First-principles data

Formula  System  Theory  Remark  Core-level Br 3d5/2 binding energy (from the Fermi level, calibrated to one measured line) [eV]
O(2×2)/Ru(0001) surface with hcp-site O at 1/4 ML coverage  Br atom (in Br2Si; bonded to Si, and to Ru of the surface) of reacted SiBr4 (split into Br2Si (on O and Ru) and 2 × Br (on Ru)), adsorption density 0.99 nm⁻²  PBEsol ΔSCF on r²SCAN+rVV10 geometries  its lab check passed, but had no case like this; other products may be lower  68.98